amorphous Ta0.6Ca0.4O1.9/GaN stack / r2SCAN meta-GGA (remark: a learned potential made the glass) / insulator density 5.739 g/cm³ / insulator's optical permittivity 3.424